Simulation summary

compound & space group & system & functional & remark & result \\
\hline
AlN & F-43m & Mg substituting for Al at an intrinsic stacking fault (ISF) on (111), q = -1 & r²SCAN (VASP) & - & Bader charge of Mg at the site nearest the fault plane 1.6 e; closest magnesium–nitrogen contact at the position nearest the plane of the fault 2.017 Å; off-center displacement of Mg at the site closest to the fault plane 0.01 Å; QTAIM charge of Mg at a site remote from the fault 1.6 e; shortest nearest-neighbour distance d(Mg–N) at a site remote from the fault 2.022 Å; Mg off-site displacement (far from the fault plane) 0.01 Å \\
ZrN & Fm-3m & Mg migration by the vacancy mechanism, on Zr's site, paired with a vacancy of Zr & DFT (r2SCAN) & - & Bader charge on Mg at the saddle point 1.70 e; transition-state magnesium magnetic moment 0 μ_B; defect relaxation volume in the saddle-point configuration 1.3 Å³; shortest Mg-N interatomic distance at the saddle point 2.07 Å; shortest Mg-Zr interatomic distance at the saddle point 2.66 Å \\
Mg on Ta's site in amorphous Ta75Si25 & - & mean over sites & DFT (r2SCAN) & a learned potential made the glass & QB(Mg) 1.55 e; atomic volume of Mg from Bader analysis 5.1 Å³; μ(Mg) 0 μ_B; separation of the magnesium atom from its closest neighbor 2.52 Å \\
Mg substituting for Ru in amorphous Ru50Zr50 & - & site-averaged & DFT (r2SCAN) & a learned potential made the glass & QB(Mg) 1.43 e; atomic volume of Mg from Bader analysis 6.3 Å³; μ(Mg) 0 μ_B; separation of the magnesium atom from its closest neighbor 2.69 Å \\
MgO & - & Ga_Mg–Na_Mg, q = 0 & DFT (r2SCAN) & - & Bader charge on a single Mg atom at 4.4 Å from the defect centre 1.67 e \\
IrAl & Pm-3m & vacancy-mediated Mg diffusion, replacing aluminum, with an aluminum-site vacancy as its partner & DFT (r2SCAN) & - & Bader charge on Mg at the saddle point 1.58 e; transition-state magnesium magnetic moment 0 μ_B; defect relaxation volume in the saddle-point configuration 1.5 Å³; shortest Mg-Ir interatomic distance at the saddle point 2.37 Å \\
bixbyite In2O3 & Ia-3 & Mg_In–Mo_In, charge +2, on the In site with 6 O at 2.18 Å and the In site with 6 O at 2.13 to 2.23 Å, atom: Mg with 6 O at 2.03 to 2.51 Å, part of the defect & DFT (r2SCAN) & - & Mg Bader charge q (ground state) 1.70 e \\